{"compound": "clean Cu(110) single-crystal surface", "system": "ordered monolayer of the phosphonic acid C4H11O3P (R-PO(OH)2 → RPO3H* + ½ H2, R = butyl), packing density 4.46 molecules/nm², 2 per supercell", "method": "r²SCAN+rVV10 on rev-vdW-DF2 geometries", "remark": "not checked against measurements", "substrate work function before coating [eV]": 4.55}
{"compound": "unfunctionalized RuO2(110)", "system": "ordered monolayer of the carboxylic acid C7H6O2 (R-COOH → RCOO* + H*, R = phenyl, H* on a surface anion), packing density 2.55 molecules/nm², 1 per supercell", "method": "rev-vdW-DF2", "remark": "not checked against measurements; r2SCAN+rVV10's magnetism here may be an artefact", "substrate work function before coating [eV]": 5.68}
{"compound": "clean Ir(111) single-crystal surface", "system": "ordered monolayer of the alkyne C6H10 (R-C≡CH → RCC* + ½ H2, R = butyl), packing density 5.24 molecules/nm², 1 per supercell", "method": "optB88-vdW on rev-vdW-DF2 geometries", "remark": "not checked against measurements; noisy by about 0.05 eV", "substrate work function before coating [eV]": 5.77}
{"compound": "bare W2N(001) crystallizing in the tetragonal β-Mo2N type", "system": "ordered monolayer of the amine C18H39N (R-NH2 → RNH2*, R = octadecyl), packing density 5.46 molecules/nm², 1 per supercell", "method": "BEEF-vdW on rev-vdW-DF2 geometries", "remark": "not checked against measurements", "substrate work function before coating [eV]": 4.18}
{"compound": "clean Al(111) single-crystal surface", "system": "ordered monolayer of the carboxylic acid C12H24O3 (R-COOH → RCOO* + ½ H2, R = 11-hydroxyundecyl), packing density 3.63 molecules/nm², 1 per supercell", "method": "rev-vdW-DF2", "remark": "not checked against measurements", "substrate work function before coating [eV]": 4.27}
{"compound": "clean Rh(111) single-crystal surface", "system": "ordered monolayer of the amine C6H7N (R-NH2 → RNH2*, R = phenyl), packing density 4.6 molecules/nm², 2 per supercell", "method": "rev-vdW-DF2", "remark": "not checked against measurements", "substrate work function before coating [eV]": 5.46}
{"compound": "clean Ta(110) single-crystal surface", "system": "ordered monolayer of the amine C6H7N (R-NH2 → RNH2*, R = phenyl), packing density 5.21 molecules/nm², 2 per supercell", "method": "r²SCAN+rVV10 on rev-vdW-DF2 geometries", "remark": "not checked against measurements", "substrate work function before coating [eV]": 5.02}
{"compound": "clean Au(111) single-crystal surface", "system": "ordered monolayer of the thiol C11H22S (R-SH → RS* + ½ H2, R = undec-10-enyl), packing density 5.49 molecules/nm², 2 per supercell", "method": "r²SCAN+rVV10 on rev-vdW-DF2 geometries", "remark": "not checked against measurements; without the herringbone reconstruction", "substrate work function before coating [eV]": 5.28}
{"compound": "unfunctionalized TiN(100)", "system": "ordered monolayer of the phosphonic acid C6H6F9O3P (R-PO(OH)2 → RPO3H* + ½ H2, R = 1H,1H,2H,2H-perfluorohexyl), packing density 3.74 molecules/nm², 2 per supercell", "method": "optB88-vdW on rev-vdW-DF2 geometries", "remark": "not checked against measurements; noisy by about 0.05 eV", "substrate work function before coating [eV]": 3.18}
{"compound": "clean Ti(0001) single-crystal surface", "system": "ordered monolayer of the thiol C10H5F17S (R-SH → RS* + ½ H2, R = 1H,1H,2H,2H-perfluorodecyl), packing density 2.69 molecules/nm², 1 per supercell", "method": "rev-vdW-DF2", "remark": "not checked against measurements; r2SCAN+rVV10's magnetism here may be an artefact", "substrate work function before coating [eV]": 4.56}
{"compound": "unfunctionalized RuAl(110)", "system": "ordered monolayer of the thiol C6HF5S (R-SH → RS* + ½ H2, R = pentafluorophenyl), packing density 3.99 molecules/nm², 2 per supercell", "method": "r²SCAN+rVV10 on rev-vdW-DF2 geometries", "remark": "not checked against measurements; r2SCAN+rVV10's magnetism here may be an artefact", "substrate work function before coating [eV]": 4.82}
{"compound": "clean Pd(111) single-crystal surface", "system": "ordered monolayer of the phosphonic acid C6H7O3P (R-PO(OH)2 → RPO3H* + ½ H2, R = phenyl), packing density 5.09 molecules/nm², 2 per supercell", "method": "rev-vdW-DF2", "remark": "not checked against measurements; r2SCAN+rVV10's magnetism here may be an artefact", "substrate work function before coating [eV]": 5.57}
{"compound": "clean Ag(111) single-crystal surface", "system": "ordered monolayer of the phosphonic acid C12H27O3P (R-PO(OH)2 → RPO3* + H2, R = dodecyl), packing density 3.47 molecules/nm², 1 per supercell", "method": "optB88-vdW on rev-vdW-DF2 geometries", "remark": "not checked against measurements; noisy by about 0.05 eV", "substrate work function before coating [eV]": 4.77}
{"compound": "clean Pt(111) single-crystal surface", "system": "ordered monolayer of the sulfonic acid C18H38O3S (R-SO3H → RSO3* + ½ H2, R = octadecyl), packing density 3.75 molecules/nm², 1 per supercell", "method": "optB88-vdW on rev-vdW-DF2 geometries", "remark": "not checked against measurements; noisy by about 0.05 eV", "substrate work function before coating [eV]": 6.00}
{"compound": "uncoated θ-TaN(0001) whose outermost layer is Ta", "system": "ordered monolayer of the phosphonic acid C6H7O3P (R-PO(OH)2 → RPO3H* + ½ H2, R = phenyl), packing density 4.48 molecules/nm², 2 per supercell", "method": "r²SCAN+rVV10 on rev-vdW-DF2 geometries", "remark": "not checked against measurements", "substrate work function before coating [eV]": 5.24}
{"compound": "clean W(110) single-crystal surface", "system": "ordered monolayer of the alcohol C10H5F17O (R-OH → RO* + ½ H2, R = 1H,1H,2H,2H-perfluorodecyl), packing density 3.54 molecules/nm², 1 per supercell", "method": "optB88-vdW on rev-vdW-DF2 geometries", "remark": "not checked against measurements; noisy by about 0.05 eV", "substrate work function before coating [eV]": 5.06}
{"compound": "bare WC(0001), ending in W", "system": "ordered monolayer of the carboxylic acid C11H5F17O2 (R-COOH → RCOO* + ½ H2, R = 1H,1H,2H,2H-perfluorodecyl), 2.28 molecules per nm², 1 per cell", "method": "BEEF-vdW on rev-vdW-DF2 geometries", "remark": "not checked against measurements", "substrate work function before coating [eV]": 5.11}
{"compound": "bare TiC(100)", "system": "ordered monolayer of the carboxylic acid C13H26O2 (R-COOH → RCOO* + ½ H2, R = dodecyl), 4.29 molecules per nm², 2 per cell", "method": "optB88-vdW on rev-vdW-DF2 geometries", "remark": "not checked against measurements; noisy by about 0.05 eV", "substrate work function before coating [eV]": 4.70}
{"compound": "unfunctionalized NiAl(110)", "system": "ordered monolayer of the sulfonic acid C6H6O3S (R-SO3H → RSO3* + ½ H2, R = phenyl), packing density 4.33 molecules/nm², 2 per supercell", "method": "optB88-vdW on rev-vdW-DF2 geometries", "remark": "not checked against measurements; noisy by about 0.05 eV", "substrate work function before coating [eV]": 4.88}
{"compound": "clean Mo(110) single-crystal surface", "system": "ordered monolayer of the carboxylic acid C8H8O2 (R-COOH → RCOO* + ½ H2, R = benzyl), packing density 4.77 molecules/nm², 2 per supercell", "method": "optB88-vdW on rev-vdW-DF2 geometries", "remark": "not checked against measurements; noisy by about 0.05 eV", "substrate work function before coating [eV]": 4.84}